We ran DFT-HSE06 on Ge3PO4F3 (R3) (remark: doubtful: it includes the strain energy of another functional's geometry) and found that its formation energy from the elements is -2.0 eV/atom.